First-principles data

Formula; Space group; System; Functional; Result
Cd4S3Te (11-20); R-3m, no. 166; 9.7 Å thick; AM05; electronic density of states near the Fermi level (within about 0.2 eV) 0.197 states/eV per atom
CoNi2Si6 (11-20); P-3m1, no. 164; 3.8 Å thick; PBE; electronic density of states near the Fermi level (within about 0.2 eV) 0.430 states/eV per atom
CuGeHf (001); I4/mmm, no. 139; 6.7 Å thick; PBEsol; electronic density of states near the Fermi level (within about 0.2 eV) 0.363 states/eV per atom
tetragonal CsO2; I4/mmm; -; PBEsol; "electronic density of states near the Fermi level (within about 0.2 eV) 2.098 states/eV per atom; mean Fermi velocity ⟨vF⟩ 0.981 10⁵ m/s"
RuCoSi2; P21; -; PBE; "electronic density of states near the Fermi level (within about 0.2 eV) 0.466 states/eV per atom; spin polarisation in the vicinity of the Fermi level -16.11 %; maximum local spin moment 0.686 μ_B"
CuAl2S4; R3m; sheet, 1 layer; vdW-DF-cx; electronic density of states near the Fermi level (within about 0.2 eV) 0.385 states/eV per atom
rock-salt HfC; Fm-3m; (001) surface, 11.6 Å film; LDA; electronic density of states near the Fermi level (within about 0.2 eV) 0.154 states/eV per atom
CrMoN4W2; Cm, no. 8; -; r²SCAN; "electronic density of states near the Fermi level (within about 0.2 eV) 0.441 states/eV per atom; spin polarisation in the vicinity of the Fermi level 14.93 %; maximum local spin moment 2.131 μ_B"
VNbN2; P3m1; (11-20) surface, 4.7 Å film; PBE; electronic density of states near the Fermi level (within about 0.2 eV) 0.511 states/eV per atom
Heusler ScCu2In; Fm-3m; (110) surface, 9.1 Å film; WC; electronic density of states near the Fermi level (within about 0.2 eV) 0.618 states/eV per atom
tetragonal PSn (100); -; 11.5 Å thick; PW91; electronic density of states near the Fermi level (within about 0.2 eV) 0.319 states/eV per atom
1T-TiTe2; P-3m1; sheet, 1 layer; LDA; electronic density of states near the Fermi level (within about 0.2 eV) 0.490 states/eV per atom
MoNiRu (001); C2/m, no. 12; 18.0 Å thick; r²SCAN; electronic density of states near the Fermi level (within about 0.2 eV) 1.015 states/eV per atom
L12 TiPt3; Pm-3m; (111) surface, 6.8 Å film; PBEsol; electronic density of states near the Fermi level (within about 0.2 eV) 0.663 states/eV per atom
NbS2Se2Sn; Cm, no. 8; -; PW91; electronic density of states near the Fermi level (within about 0.2 eV) 0.397 states/eV per atom
NTa; -; thin film exposing the (10-10) face, roughly 8 angstroms thick; PBE; electronic density of states near the Fermi level (within about 0.2 eV) 0.385 states/eV per atom